Simulation summary

[r²SCAN] Sr2Ag3Zn5 [P-4m2]: interband ε2 at 3 eV = 3.9, interband ε2 at 5 eV = 4.1
[r²SCAN] Zr3Pd4Zn4 [Immm]: interband ε2 at 3 eV = 12, interband ε2 at 5 eV = 9.2
[r²SCAN] SnGa₁₁Ag [C2/m, monoclinic]: interband ε2 at 0.5 eV = 274, interband ε2 at 0.75 eV = 169, interband ε2 at 1 eV = 106, interband ε2 at 1.25 eV = 70, interband ε2 at 1.5 eV = 46, interband ε2 at 2 eV = 23
[r²SCAN] AuCuLa [P6̄m2, hexagonal]: interband ε2 at 3 eV = 8.4, interband ε2 at 5 eV = 5.3
[r²SCAN] ZnZr₄Sb [P4/mcc, tetragonal]: interband ε2 at 0.5 eV = 63, interband ε2 at 0.75 eV = 51, interband ε2 at 1 eV = 36, interband ε2 at 1.25 eV = 23, interband ε2 at 1.5 eV = 23, interband ε2 at 2 eV = 21
[r²SCAN] Zn₂AgZr [Cmcm, orthorhombic]: interband ε2 at 3 eV = 11, interband ε2 at 5 eV = 11
[r²SCAN] Mg3Ir4Si [I4/mmm]: interband ε2 at 0.5 eV = 29, interband ε2 at 0.75 eV = 9.2, interband ε2 at 1 eV = 4.6, interband ε2 at 1.25 eV = 5.2, interband ε2 at 1.5 eV = 6.9, interband ε2 at 2 eV = 13
[r²SCAN] TaNbB4 [Immm]: interband ε2 at 0.5 eV = 77, interband ε2 at 0.75 eV = 34, interband ε2 at 1 eV = 25, interband ε2 at 1.25 eV = 19, interband ε2 at 1.5 eV = 17, interband ε2 at 2 eV = 18
[r²SCAN] Sc₈Se [P6̄2m, hexagonal]: interband ε2 at 0.5 eV = 16, interband ε2 at 0.75 eV = 13, interband ε2 at 1 eV = 23, interband ε2 at 1.25 eV = 24, interband ε2 at 1.5 eV = 25, interband ε2 at 2 eV = 22
[r²SCAN] ScCuBi2 [P4/nmm]: interband ε2 at 0.5 eV = 54, interband ε2 at 0.75 eV = 30, interband ε2 at 1 eV = 32, interband ε2 at 1.25 eV = 36, interband ε2 at 1.5 eV = 34, interband ε2 at 2 eV = 26
[r²SCAN] SnNi₃ [Pmmn, orthorhombic]: interband ε2 at 3 eV = 7.4, interband ε2 at 5 eV = 8.6
[r²SCAN] InRuCoNb [F4̄3m, cubic]: interband ε2 at 3 eV = 33, interband ε2 at 5 eV = 9.7
[r²SCAN] MoW₄Ta₅ [P4/mmm, tetragonal]: interband ε2 at 3 eV = 17, interband ε2 at 5 eV = 21
[r²SCAN] Mg3Rh4Sn [R-3m]: interband ε2 at 3 eV = 9.2, interband ε2 at 5 eV = 8.0
[r²SCAN] Sn₂IrSr [P2₁/m, monoclinic]: interband ε2 at 3 eV = 8.7, interband ε2 at 5 eV = 6.8
[r²SCAN] BiInAg₁₄ [P4/mmm, tetragonal]: interband ε2 at 3 eV = 5.3, interband ε2 at 5 eV = 4.0
[r²SCAN] LaMg2PtIn [I4mm]: interband ε2 at 0.5 eV = 67, interband ε2 at 0.75 eV = 33, interband ε2 at 1 eV = 29, interband ε2 at 1.25 eV = 30, interband ε2 at 1.5 eV = 24, interband ε2 at 2 eV = 14
[r²SCAN] AlZr4N2S [P-6m2]: interband ε2 at 0.5 eV = 49, interband ε2 at 0.75 eV = 42, interband ε2 at 1 eV = 36, interband ε2 at 1.25 eV = 24, interband ε2 at 1.5 eV = 22, interband ε2 at 2 eV = 18
[r²SCAN] PdRh₂CaB [P4/mmm, tetragonal]: interband ε2 at 3 eV = 11, interband ε2 at 5 eV = 4.8
[r²SCAN] Pd₉Hf₂Ca [P4/mmm, tetragonal]: interband ε2 at 3 eV = 19, interband ε2 at 5 eV = 7.7
[r2SCAN+rVV10] Y2AgTe [Cmcm]: interband ε2 at 0.5 eV = 58, interband ε2 at 0.75 eV = 33, interband ε2 at 1 eV = 22, interband ε2 at 1.25 eV = 19, interband ε2 at 1.5 eV = 13, interband ε2 at 2 eV = 6.8
[r²SCAN] Ir₂Sr₃Ge₄ [C2/m, monoclinic]: interband ε2 at 3 eV = 9.8, interband ε2 at 5 eV = 6.7
[r²SCAN] La6Mg5Zn [Cmmm]: interband ε2 at 3 eV = 9.1, interband ε2 at 5 eV = 5.1
[r2SCAN+rVV10] Ag₂Fr₃Br₇ [I4/mmm, tetragonal]: interband ε2 at 3 eV = 0.02, interband ε2 at 5 eV = 0.91
[r²SCAN] Ti3Rh2Sn3 [P-62m]: interband ε2 at 3 eV = 20, interband ε2 at 5 eV = 8.6
[r²SCAN] InPtV₆ [Pm3̄, cubic]: interband ε2 at 0.5 eV = 85, interband ε2 at 0.75 eV = 59, interband ε2 at 1 eV = 52, interband ε2 at 1.25 eV = 46, interband ε2 at 1.5 eV = 42, interband ε2 at 2 eV = 31
[r²SCAN] Pd₂CaB [P6₂22, hexagonal]: interband ε2 at 0.5 eV = 71, interband ε2 at 0.75 eV = 29, interband ε2 at 1 eV = 29, interband ε2 at 1.25 eV = 31, interband ε2 at 1.5 eV = 21, interband ε2 at 2 eV = 15
[r²SCAN] Pd₂Ni₄Sc₂B [P4/mmm, tetragonal]: interband ε2 at 3 eV = 16, interband ε2 at 5 eV = 6.8
[r²SCAN] Au₂Ag₂Sb [P4/mbm, tetragonal]: interband ε2 at 3 eV = 8.5, interband ε2 at 5 eV = 4.2
[r²SCAN] CuPrSb₂ [P4/nmm, tetragonal]: interband ε2 at 3 eV = 17, interband ε2 at 5 eV = 8.2
[r²SCAN] Al₅Cu₂Sr [Immm, orthorhombic]: interband ε2 at 0.5 eV = 36, interband ε2 at 0.75 eV = 19, interband ε2 at 1 eV = 12, interband ε2 at 1.25 eV = 20, interband ε2 at 1.5 eV = 28, interband ε2 at 2 eV = 33
[r2SCAN+rVV10] Te₃Se [C2/m, monoclinic]: interband ε2 at 0.5 eV = 105, interband ε2 at 0.75 eV = 30, interband ε2 at 1 eV = 14, interband ε2 at 1.25 eV = 23, interband ε2 at 1.5 eV = 37, interband ε2 at 2 eV = 9.6